copper(III) fluoride, neutral F-site vacancy in a sheet, 32-atom cell
functional: PBEsol
remark: doubtful
VBM depth below vacuum: 8.9 eV

cubic barium fluorosilicate(110) surface [Fm-3m, no. 225], 12.1 Å film
functional: optB88-vdW
surface energy: 0.6 J/m^2

rhombohedral Mg3ZrCu4 [R-3m, no. 166]
functional: MACE-MPA-0 (machine-learned potential)
bulk modulus K: 75 GPa

Sc4Ir3 [R-3m], (0001) surface, 21.9 Å film
functional: r²SCAN
mean nearest-neighbour distance: 2.728 Å
height difference between the highest and lowest nuclei in the film: 20.12 Å
minimum distance between any two atoms: 2.680 Å

Ta4MoWO12 [C2/m]
functional: PET-OMat-S (machine-learned potential)
remark: doubtful: the cell and its end members may not have kept one structure
E_mix (ref. Ta2MoO6 and Ta2WO6, both P-31m): -0.124 meV per atom

orthorhombic Cd2Pt2SiGe [Pmc2_1, no. 26]
functional: OFR2
N(E) within ~0.4 eV of EF: 0.326 states/eV per atom

InN [F-43m], Nb substituting for In, 1 in 16
functional: LDA+U
remark: doubtful: the moment doesn't fit the electron count, so bands are partly filled on this k-mesh
net spin magnetisation per cell: 0.571 μ_B
highest spin magnetic moment among all atomic sites: 0.033 μ_B

monoclinic Ga2SSeTe(010) surface [Cc, no. 9], 6.9 Å film
functional: r²SCAN-L
VBM depth below vacuum: 5.5 eV

hexagonal pentavanadium trisilicide, substitutional As impurity at the Si site, 1 in 12
functional: PBEsol
ΔE_sub: 0.1 eV

anatase titanium dioxide, substitutional Bi impurity at the Ti site, 1 in 10
functional: MACE-MPA-0 (machine-learned potential)
ΔE_sub: 6.9 eV

hexagonal TiRuP [P-62m, no. 189]
functional: r²SCAN
formation enthalpy: -1.1 eV atom⁻¹

tetragonal SrAuAs(110) surface [I4_1md, no. 109], 7.7 Å film
functional: LDA
remark: doubtful: it includes the strain energy of another functional's geometry
surface energy: 0.7 J/m^2

monoclinic W4Mo3 [C2/m, no. 12]
functional: EAM (force field)
VRH shear modulus G: 141.9 GPa
Young's modulus (Voigt–Reuss–Hill average): 366.2 GPa
Poisson's ratio (Hill): 0.290
longitudinal acoustic velocity (polycrystalline average): 5.603 km s⁻¹
isotropic aggregate VS: 3.046 km s⁻¹
Debye characteristic temperature from elastic data: 402.6 K

HfPtGe [Pnma], neutral Ge vacancy, 24-atom cell, from the pure elements
functional: rev-vdW-DF2
remark: doubtful: it includes the strain energy of another functional's geometry
energy of formation: 1.8 eV

orthorhombic Y3RhPd2InSn2 [Amm2, no. 38]
functional: vdW-DF3-opt2
remark: doubtful: it includes the strain energy of another functional's geometry
formation enthalpy: -0.9 eV atom⁻¹

hexagonal Hg4N2ICl [P6_3/mmc, no. 194]
functional: HSE06
atomic volume: 27 Å^3/atom

Hg3STe2 [Imm2], (100) surface, 8.9 Å film
functional: optPBE-vdW
surface energy: 0.2 J/m^2

cubic HfZrRuCo(110) surface [F-43m, no. 216], 4.5 Å film
functional: LDA
N(E) within ~0.2 eV of EF: 0.850 states/eV per atom
highest spin magnetic moment among all atomic sites: 0.000 μ_B

LiSr3Ru2O9 [P-3], neutral Ru vacancy, 45-atom cell, from the pure elements
functional: r²SCAN+SOC
remark: doubtful: it includes the strain energy of another functional's geometry
energy of formation: 8.3 eV

cubic lithium hexafluorophosphate(001) surface [Fm-3m, no. 225], 14.6 Å film
functional: HISS
CBM depth below vacuum: 1.1 eV

Na3AgAu2C6 [C2/m]
functional: HSE06
mean nearest-neighbour (NN) distance of silver for a coordination number of 2: 2.047 Å
mean nearest-neighbour (NN) distance of gold for a coordination number of 2: 1.989 Å

tetragonal ZrPt5Sb [P4/mmm, no. 123]
functional: r²SCAN
lattice constant a: 4.021 Å
lattice parameter c: 7.672 Å

Mg2SiO4 [Fddd], (010) surface, 4.7 Å film
functional: HSE06
CBM depth below vacuum: 3.2 eV

Ba3Ti2PbO9 [Amm2], neutral Pb-on-Ba antisite (site 1 of 2), 30-atom cell, from the pure elements
functional: r²SCAN
energy of formation: 4.4 eV